Computed values

Compound; Case; Method; Remark; Result
amorphous HfO2 with 6.7 OH per nm²; "(cyclopentadienyl)tris(dimethylamido)hafnium adsorbed on a full inhibitor layer of octylphosphonic acid (bound by OctPO3H2 + OH* → PC8H17O3* + H* + H2O; 5.0 per nm²), less one molecule per cell,, 1.19 nm² cell, gas at 10 Pa"; transition-state theory on optB88-vdW//r2SCAN+rVV10; "not checked against measurements; one patch of a glass that a learned potential made; the reference layer relaxed to a lower form; with estimated vibrations"; log10(θ) at adsorption-desorption equilibrium for the intact molecule, 250 °C, reactions ignored -5.5
pristine (100) surface of TiN; "tricarbonyl(trimethylenemethane)ruthenium adsorbed on a full inhibitor layer of butylsilane (bound by SiH3(nBu) → SiC4H11* + ½ H2; 5.6 per nm²), less one molecule per cell,, A = 1.78 nm², P = 10 Pa"; transition-state theory on rev-vdW-DF2//r2SCAN+rVV10; "not checked against measurements; with estimated vibrations"; log10(θ) at adsorption-desorption equilibrium for the intact molecule, 250 °C, reactions ignored -10.0
bare Ru(10-10); "tetrakis(dimethylamido)hafnium adsorbed on a full inhibitor layer of aniline (bound by aniline → C6H6N* + ½ H2; 3.3 per nm²), less one molecule per cell,, 0.92 nm² cell, gas at 10 Pa"; transition-state theory on r2SCAN+rVV10; "not checked against measurements; crowded by its periodic images; r2SCAN+rVV10's magnetism here may be an artefact; with estimated vibrations"; log10(θ) at adsorption-desorption equilibrium for the intact molecule, 250 °C, reactions ignored -3.2
amorphous SiO2 with 4.1 OH/nm²; "bis(ethylcyclopentadienyl)ruthenium adsorbed on a full inhibitor layer of (dimethylamino)dimethyl(3,3,3-trifluoropropyl)silane (bound by SiMe2(C2H4CF3)(NMe2) + H* → SiC5H10F3* + C2H7N; 2.1 per nm²), less one molecule per cell,, A = 1.45 nm², P = 10 Pa"; transition-state theory on HSE06-D3(BJ)//r2SCAN+rVV10; "not checked against measurements; one patch of a glass that a learned potential made; the slab has a lower form; with estimated vibrations"; log10(θ) at adsorption-desorption equilibrium for the intact molecule, 250 °C, reactions ignored -3.6
W (110), bare; "WOCl4 adsorbed on a full inhibitor layer of butanethiol (bound by BuSH → C4H9S* + ½ H2; 6.1 per nm²), A = 1.48 nm², P = 10 Pa"; transition-state theory on rev-vdW-DF2//r2SCAN+rVV10; "not checked against measurements; the adsorbed precursor is ionized, so this holds only at about one per cell; with estimated vibrations"; log10(θ) at adsorption-desorption equilibrium for the intact molecule, 400 °C, reactions ignored -5.0
Cu (100), bare; "MoCl5 adsorbed on a full inhibitor layer of aniline (bound by aniline → C6H6N* + ½ H2; 3.9 per nm²), less one molecule per cell,, A = 1.01 nm², P = 10 Pa"; transition-state theory on r2SCAN+rVV10; "not checked against measurements; the inhibitors move aside, over an unknown barrier; with estimated vibrations"; log10(θ) at adsorption-desorption equilibrium for the intact molecule, 400 °C, reactions ignored 0.0